First-principles data

When orthorhombic RuCo4AlSi4 (Amm2) is calculated with PET-OMat-S (machine-learned potential), the transverse speed of sound in a polycrystal is 2.973 km/s and the elastic Debye temperature is 443.0 K.
We ran GGA-PBEsol on monoclinic Li2In4Bi2Se3S (C2) and found that its transverse speed of sound in a polycrystal is 1.540 km/s and its elastic Debye temperature is 167.8 K.
We ran PET-OMat-S (machine-learned potential) on orthorhombic Ru4Al5Ge (Cmmm) and found that its transverse speed of sound in a polycrystal is 3.431 km/s and its elastic Debye temperature is 474.4 K.
We ran PET-MAD-S 1.6 (machine-learned potential) on Sr3MgCd3La (I4/mmm) and found that its transverse speed of sound in a polycrystal is 1.922 km/s and its elastic Debye temperature is 198.9 K.
When hexagonal V2Fe3Si (P63/mmc) is calculated with GGA-PBEsol, the transverse speed of sound in a polycrystal is 4.142 km/s and the elastic Debye temperature is 608.3 K.
When Ca3Hf2TiIr3Ga3 (Imm2) is calculated with r²SCAN, the transverse speed of sound in a polycrystal is 2.269 km/s and the elastic Debye temperature is 292.4 K.
We ran r²SCAN on hexagonal BaPb2Br3I3 (P-6) and found that its transverse speed of sound in a polycrystal is 1.421 km/s and its elastic Debye temperature is 146.0 K.
We ran r²SCAN on monoclinic K2Sc2TeSeS2 (Cm) and found that its transverse speed of sound in a polycrystal is 2.777 km/s and its elastic Debye temperature is 309.3 K.
When Sc2Zr2SeS5 (Pm) is calculated with SevenNet-0 (machine-learned potential), the transverse speed of sound in a polycrystal is 2.605 km/s and the elastic Debye temperature is 302.4 K.
When BeZn2TeSe2 (Cm) is calculated with PET-OMAD-S+D3(BJ) (machine-learned potential), the transverse speed of sound in a polycrystal is 2.369 km/s and the elastic Debye temperature is 283.1 K.
When Li4SnSiS6 (P1) is calculated with SevenNet-0 (machine-learned potential), the transverse speed of sound in a polycrystal is 2.275 km/s and the elastic Debye temperature is 272.5 K.
We ran MACE-MPA-0 (machine-learned potential) on tetragonal La4Ru4SnGeSi2 (I4mm) and found that its transverse speed of sound in a polycrystal is 2.172 km/s and its elastic Debye temperature is 253.2 K.
When orthorhombic Hf2TiRu4Al (Pmmm) is calculated with MACE-MPA-0 (machine-learned potential), the transverse speed of sound in a polycrystal is 3.138 km/s and the elastic Debye temperature is 416.8 K.
We ran SevenNet-l3i5 (machine-learned potential) on Cd4SiGe3P4As4 (P1) and found that its transverse speed of sound in a polycrystal is 2.139 km/s and its elastic Debye temperature is 246.4 K.
When monoclinic Al3InGa2Te6 (Cm) is calculated with PET-OMat-S (machine-learned potential), the transverse speed of sound in a polycrystal is 1.685 km/s and the elastic Debye temperature is 184.6 K.
We ran GGA-PBEsol on rhombohedral ScIn3Si4O14 (R-3m) and found that its transverse speed of sound in a polycrystal is 4.455 km/s and its elastic Debye temperature is 699.5 K.